Crystal  Case  Functional  Remark  Stable charge with the Fermi level at the VBM of amorphous InGaZnO4 [e]  Stable charge with the Fermi level at the CBM of amorphous InGaZnO4 [e]
In_Hf near the a-HfO2/a-InGaZnO4 interface  1.5 Å into the amorphous HfO2 from interface 1, at a site bonded to 6 O  TASK  one site in one model; shallow levels aren't counted; includes a wider rearrangement of the stack  1  -1
Ga vacancy with added 2 H near the interface of amorphous Al2O3 on amorphous InGaZnO4  2.2 Å into the amorphous InGaZnO4 from interface 1  r²SCAN  one site in one model; shallow levels aren't counted; the passivant doesn't stay bonded at the defect; includes a wider rearrangement of the stack  5  -1